compound	space group	theory	isotropic shear modulus μ (Hill approximation) [GPa]	aggregate Young's modulus Y (VRH) [GPa]	elastic constant C11 [GPa]	elastic constant C12 [GPa]	elastic constant C13 [GPa]	elastic constant C33 [GPa]
TiMo3Ru4	P-6m2, No. 187	MACE-MPA-0 (machine-learned potential)	48.13	134.9	293.1	193.4	174.2	387.9
KAlGe	P-6m2	MACE-MPA-0 (machine-learned potential)	20.17	50.06	87.39	32.73	10.92	38.59
CsLiTeBr6	P312, No. 149	PBEsol+D3	3.49	9.67	21.91	10.34	12.07	15.67
SnSiGe2	P-4m2, No. 115	PET-OMAD-S (machine-learned potential)	28.39	73.53	103.9	30.36	45.93	85.96